r2SCAN+U run on TaTi2Sr3O9 [P-3m1] finished: mean Bader basin volume (Sr) = 15.9 Å³, mean Bader basin volume (Ti) = 7.0 Å³, mean Bader basin volume (Ta) = 8.8 Å³, mean Bader basin volume (O) = 12.9 Å³